Computed values

amorphous InGaZnO4 (cooled at 270 K/ps), O atom (bonded to 2 In and 2 Zn at 2.00 to 2.27 Å), defect-free, quenched sample 3; r2SCAN with semicore states (remark: such values missed their lab check; a learned potential made the glass; the sign means little, as η is near 1); NQCC C_Q for ¹⁷O -2.22 MHz
amorphous In-Ga-Zn oxide (In:Ga:Zn = 2:1:1), O atom (bonded to 2 In and 2 Ga; 3.01 Å from the defect) at an O vacancy (charge 0; the missing O was bonded to 2 In and 2 Zn; nearest metals In at 1.3 Å, In at 1.8 Å, Zn at 2.3 Å, Zn at 2.7 Å and Ga at 3.5 Å); LAK on r2SCAN geometries (remark: such values missed their lab check; a learned potential made the glass; includes a lasting rearrangement of the glass; the sign means little, as η is near 1); NQCC C_Q for ¹⁷O 2.21 MHz
a-In-Ga-O (cation ratio In:Ga = 1:1), O atom (bonded to 4 In; 2.83 Å from the defect) at an O vacancy holding one H (charge +1; as H on metal; the missing O was bonded to 1 In and 2 Ga; nearest metals Ga at 1.8 Å, In at 2.0 Å, Ga at 2.7 Å, Ga at 3.0 Å and In at 3.2 Å); HSE06 on r2SCAN geometries (remark: such values missed their lab check; a learned potential made the glass); NQCC C_Q for ¹⁷O 1.83 MHz
a-In-Ga-O (cation ratio In:Ga = 1:5), O atom (bonded to 3 Ga; 2.73 Å from the defect) at interstitial H (charge +1; as a hydroxyl; nearest metals Ga at 2.3 Å, Ga at 2.6 Å, Ga at 2.6 Å, Ga at 2.7 Å and Ga at 2.9 Å); HSE06 on r2SCAN geometries (remark: such values missed their lab check; a learned potential made the glass); NQCC C_Q for ¹⁷O 5.81 MHz
a-In–Ga–Zn–O with cation ratio In:Ga:Zn = 1:1:2, O atom (bonded to 1 Ga and 2 Zn at 1.83 to 1.97 Å), quenched, defect-free, sample ID 2; r²SCAN (remark: such values missed their lab check; a learned potential made the glass); NQCC C_Q for ¹⁷O 5.17 MHz; asymmetry parameter η of the electric field gradient tensor 0.03
a-In–Ga–Zn–O with cation ratio In:Ga:Zn = 5:1:6, O atom (bonded to 3 In and 1 Zn; 3.82 Å from the defect) at interstitial H (charge -1; as H on metal; nearest metals In at 1.8 Å, Zn at 2.2 Å, Zn at 2.5 Å, Zn at 3.2 Å and In at 3.3 Å); HSE06 on r2SCAN geometries (remark: such values missed their lab check; a learned potential made the glass; usually not the lowest form at this charge); NQCC C_Q for ¹⁷O -1.92 MHz
a-In–Ga–Zn–O with cation ratio In:Ga:Zn = 1:3:6, O atom (bonded to 1 Ga and 2 Zn at 1.80 to 1.90 Å), quenched, defect-free, sample ID 3; LAK on r2SCAN geometries (remark: such values missed their lab check; a learned potential made the glass); NQCC C_Q for ¹⁷O 3.68 MHz
a-In–Ga–Zn–O with cation ratio In:Ga:Zn = 5:1:3, O atom (bonded to 2 In and 3 Zn; 2.93 Å from the defect) at an O vacancy holding two H (charge +2; as one H on metal and a hydroxyl; the missing O was bonded to 3 In and 1 Zn; nearest metals In at 2.0 Å, In at 2.5 Å, In at 2.6 Å, Zn at 2.6 Å and In at 3.6 Å); LAK on r2SCAN geometries (remark: such values missed their lab check; a learned potential made the glass); NQCC C_Q for ¹⁷O -1.27 MHz
a-In–Ga–Zn–O with cation ratio In:Ga:Zn = 1:3:2, O atom (bonded to 3 Zn; to 1 Ga and 3 Zn without the defect; 3.35 Å from the defect) at interstitial H (charge +1; as a hydroxyl; nearest metals Ga at 2.3 Å, Zn at 2.4 Å, Ga at 3.3 Å, Zn at 3.3 Å and Zn at 3.4 Å); r²SCAN (remark: such values missed their lab check; a learned potential made the glass); NQCC C_Q for ¹⁷O 4.71 MHz; asymmetry parameter η of the electric field gradient tensor 0.18
a-In–Ga–Zn–O with cation ratio In:Ga:Zn = 1:2:1, O atom (bonded to 1 In, 1 Ga and 1 Zn; 3.82 Å from the defect) at interstitial H (charge +1; as a hydroxyl; nearest metals Zn at 2.3 Å, Ga at 2.5 Å, In at 2.7 Å, Zn at 2.8 Å and Ga at 3.0 Å); LAK on r2SCAN geometries (remark: such values missed their lab check; a learned potential made the glass; includes a lasting rearrangement of the glass); NQCC C_Q for ¹⁷O 4.68 MHz
a-Ga-Zn-O (cation ratio Ga:Zn = 1:5), O atom (bonded to 1 Ga and 3 Zn at 1.89 to 2.06 Å), quenched, defect-free, sample ID 2; HSE06 on r2SCAN geometries (remark: such values missed their lab check; a learned potential made the glass); NQCC C_Q for ¹⁷O 2.28 MHz
amorphous In-Zn oxide (In:Zn = 5:1), O atom (bonded to 3 In at 2.08 to 2.19 Å), defect-free, quenched sample 2; HSE06 on r2SCAN geometries (remark: such values missed their lab check; a learned potential made the glass); NQCC C_Q for ¹⁷O 4.42 MHz
a-In-Zn-O (cation ratio In:Zn = 1:2), O atom (bonded to 2 In and 1 Zn; 3.07 Å from the defect) at an O vacancy (charge 0; the missing O was bonded to 3 In and 1 Zn; nearest metals In at 1.2 Å, Zn at 2.1 Å, In at 2.3 Å, In at 3.1 Å and In at 3.2 Å); r²SCAN (remark: such values missed their lab check; a learned potential made the glass; the structure isn't a minimum in HSE06); NQCC C_Q for ¹⁷O -3.43 MHz; asymmetry parameter η of the electric field gradient tensor 0.64
a-In–Ga–Zn–O with cation ratio In:Ga:Zn = 4:2:3, O atom (bonded to 1 In and 2 Ga; 2.94 Å from the defect) at interstitial H (charge -1; as H on metal; nearest metals Zn at 1.7 Å, In at 2.0 Å, Zn at 2.4 Å, Ga at 3.2 Å and In at 3.2 Å); LAK on r2SCAN geometries (remark: such values missed their lab check; a learned potential made the glass; usually not the lowest form at this charge); NQCC C_Q for ¹⁷O 5.63 MHz
a-In-Zn-O (cation ratio In:Zn = 1:5), O atom (bonded to 1 In and 3 Zn; 3.12 Å from the defect) (the lower in coupling of 2 such) at an O vacancy (charge 0; the missing O was bonded to 3 In; nearest metals In at 1.8 Å, In at 1.9 Å, In at 2.3 Å, Zn at 3.1 Å and Zn at 3.2 Å); r²SCAN (remark: such values missed their lab check; a learned potential made the glass); NQCC C_Q for ¹⁷O -2.54 MHz; asymmetry parameter η of the electric field gradient tensor 0.25
amorphous In-Ga-Zn oxide (In:Ga:Zn = 2:1:3), O atom (bonded to 2 In and 1 Ga; 3.51 Å from the defect) at an O vacancy holding one H (charge -1; as H on metal; the missing O was bonded to 1 In, 2 Ga and 1 Zn; nearest metals Ga at 1.3 Å, In at 1.7 Å, Zn at 2.7 Å, Ga at 3.1 Å and Zn at 3.3 Å); r²SCAN (remark: such values missed their lab check; a learned potential made the glass; metals trap two of the electrons, and in HSE06 such forms are almost never as stable as charge +1); NQCC C_Q for ¹⁷O 4.28 MHz; asymmetry parameter η of the electric field gradient tensor 0.51
amorphous Ga2O3 (a-Ga2O3), O atom (of a hydroxyl; neighbours Ga at 1.88 Å (which has 5 O), Ga at 1.92 Å (5 O); H at 1.012 Å; 1.01 Å from the defect) at interstitial H (charge -1; as a hydroxyl; nearest metals Ga at 2.0 Å, Ga at 2.5 Å, Ga at 2.5 Å, Ga at 3.1 Å and Ga at 3.7 Å); r²SCAN (remark: such values missed their lab check; a learned potential made the glass; metals trap two of the electrons, and in HSE06 such forms are almost never as stable as charge +1); NQCC C_Q for ¹⁷O 5.91 MHz; asymmetry parameter η of the electric field gradient tensor 0.75
a-In-Zn-O (cation ratio In:Zn = 1:1), O atom (bonded to 4 In; 2.49 Å from the defect) at an O vacancy holding two H (charge 0; as two H on metals; the missing O was bonded to 4 In; nearest metals In at 2.1 Å, In at 2.2 Å, In at 2.2 Å, In at 2.3 Å and Zn at 3.5 Å); LAK on r2SCAN geometries (remark: such values missed their lab check; a learned potential made the glass); NQCC C_Q for ¹⁷O -1.23 MHz
a-In–Ga–Zn–O with cation ratio In:Ga:Zn = 2:2:1, O atom (bonded to 1 Ga and 2 Zn; 2.98 Å from the defect) at interstitial H (charge +1; as a hydroxyl; nearest metals Zn at 2.4 Å, In at 2.4 Å, Zn at 2.6 Å, Ga at 2.7 Å and Zn at 2.9 Å); LAK on r2SCAN geometries (remark: such values missed their lab check; a learned potential made the glass); NQCC C_Q for ¹⁷O 3.84 MHz
a-In–Ga–Zn–O with cation ratio In:Ga:Zn = 1:1:4, O atom (bonded to 1 Ga and 3 Zn; 3.06 Å from the defect) at interstitial H (charge +1; as a hydroxyl; nearest metals Ga at 2.5 Å, Zn at 2.5 Å, Zn at 2.6 Å, Zn at 2.7 Å and In at 2.8 Å); HSE06 on r2SCAN geometries (remark: such values missed their lab check; a learned potential made the glass); NQCC C_Q for ¹⁷O 2.62 MHz
a-In–Ga–Zn–O with cation ratio In:Ga:Zn = 3:2:1, O atom (bonded to 3 In at 2.05 to 2.20 Å), quenched, defect-free, sample ID 1; r²SCAN (remark: such values missed their lab check; a learned potential made the glass); NQCC C_Q for ¹⁷O 3.94 MHz; asymmetry parameter η of the electric field gradient tensor 0.75
amorphous In-Ga-Zn oxide (In:Ga:Zn = 3:1:2), O atom (bonded to 2 In and 1 Zn; 3.94 Å from the defect) at an O vacancy (charge 0; the missing O was bonded to 1 In, 2 Ga and 1 Zn; nearest metals In at 1.7 Å, Ga at 2.0 Å, Zn at 2.1 Å, Ga at 2.2 Å and In at 3.7 Å); LAK on r2SCAN geometries (remark: such values missed their lab check; a learned potential made the glass; it may ionize in a larger cell); NQCC C_Q for ¹⁷O 3.96 MHz
a-Ga-Zn-O (cation ratio Ga:Zn = 5:1), O atom (bonded to 2 Ga and 1 Zn at 1.82 to 2.05 Å) (the lower in coupling of 2 such), quenched, defect-free, sample ID 2; r2SCAN with semicore states (remark: such values missed their lab check; a learned potential made the glass); NQCC C_Q for ¹⁷O 5.52 MHz
a-In–Ga–Zn–O with cation ratio In:Ga:Zn = 10:1:1, O atom (bonded to 3 In and 1 Zn; 3.45 Å from the defect) at an O vacancy (charge 0; the missing O was bonded to 4 In; nearest metals In at 1.7 Å, In at 2.3 Å, In at 2.6 Å, In at 2.7 Å and Ga at 3.4 Å); r²SCAN (remark: such values missed their lab check; a learned potential made the glass; it may ionize in a larger cell); NQCC C_Q for ¹⁷O 3.77 MHz; asymmetry parameter η of the electric field gradient tensor 0.55